Simulation summary

crystal; symmetry; system; theory; remark; result
monoclinic Ca2Cu2Sn(010) surface; C2/c; 11.2 Å thick layer; HISS; doubtful: it includes the strain energy of another functional's geometry; surface energy γ 0.81 J/m²
rhombohedral Sc2Pt3Al; R-3m; neutral Sc_Al, 24 atoms per supercell; HSE; -; DOS within ~0.4 eV of E_F 0.399 states/eV per atom
Ni3Ge; -; slab model of the (100) surface, approximately 9 Å thick, with Cu on the outermost Ni sites; r²SCAN; doubtful; DOS within ~0.2 eV of E_F 0.649 states/eV per atom
VTe2; P-3m1; Sn substituting for V, 1 in 9; DFT-LDA; -; "DOS within ~0.4 eV of E_F 0.855 states/eV per atom; spin polarisation near the Fermi level 40.88 %; net magnetic moment of the simulation cell (spin only) 9.695 μ_B; largest on-site spin moment 1.284 μ_B"
Rh3In; Pmmn; (100) surface, 6.8 Å film; HSE12; -; calculated band gap 0.00 eV
orthorhombic SrMg2WN4; Pmn2_1; neutral Vac_Mg, 32-site supercell, all Δμ = 0 relative to the elemental phases; HSE; doubtful: it includes the strain energy of another functional's geometry; ΔE_f 6.51 eV
tetragonal YRu2Zn2C; P4/mmm; N_C, substitution level 1/4; MACE-MPA-0 (machine-learned potential); -; ΔE_sub -0.48 eV
Mg2MnI6; -; neutral I vacancy in a sheet, 36-atom cell; GGA-PBEsol; -; "net magnetic moment of the simulation cell (spin only) 19 μ_B; largest on-site spin moment 4.341 μ_B"
Mg2Cd2ZnS5; Imm2; -; r²SCAN; -; ΔE_f -1.19 eV atom⁻¹
rhombohedral FeIr2Pd(11-20) surface; R-3m; 8.1 Å thick layer; HSE; -; calculated band gap 0.00 eV
orthorhombic YIrZn(100) surface; Cmcm; 6.2 Å thick layer; r²SCAN; -; calculated band gap 0.00 eV
hexagonal Zr5NiSb3; P6_3/mcm; Au_Ni, substitution level 1/4; r2SCAN+rVV10; -; ΔE_sub -0.28 eV